DFT results

Crystal  Symmetry  Theory  ΔEf [eV per atom]
CaPdP  Pmc2_1  r2SCAN  -1.13